Calculated properties

formula & space group & case & functional & remark & result \\
\hline
diamond (C) & - & B_i, charge +1 & r²SCAN & - & on-site force constant of B (softest direction) 10.8 eV/Å²; on-site force constant of B (intermediate direction) 51.8 eV/Å²; on-site force constant of B (stiffest direction) 77.9 eV/Å² \\
ZnInGaO4 & R3m & B_In, ordered model, neutral, B relaxed off the site, like an interstitial beside a vacancy & HSE06 & its small supercell probably lowers the symmetry & on-site force constant of B (softest direction) 16.6 eV/Å²; on-site force constant of B (intermediate direction) 38.0 eV/Å²; on-site force constant of B (stiffest direction) 38.1 eV/Å² \\
4H-SiC & - & B_Si, 4H polytype, hexagonal (h) Si site, charge -1 & PBEsol & - & on-site force constant of B (softest direction) 15.3 eV/Å²; on-site force constant of B (intermediate direction) 16.0 eV/Å²; on-site force constant of B (stiffest direction) 16.0 eV/Å² \\
InP & - & B_In, neutral & HSE06 & - & on-site force constant of B (in any direction) 9.7 eV/Å² \\